Q: What does PBEsol give for NaH₂AlCO₅ (#74) (uniaxial strain ε = +2% along [001]) (remark: doubtful)?
A: The electron effective mass is 1.53 electron masses.

Task: estimate the PBE result for Sc₄N₃F₃ (#5) (uniaxial strain ε = +1% along [100]).
Answer: electron effective mass 1.87 electron masses

Task: estimate the PBE result for Ta₃NbO₁₀ (#25) ((001) plane strained biaxially by +0.5%).
Answer: electron effective mass 0.59 electron masses

Q: What does LAK give for BaPb₂Bi₂ (#164) (remark: doubtful: it relaxed to a cell whose proportions differ from the given one's by over 8%)?
A: The electron effective mass is 0.27 electron masses.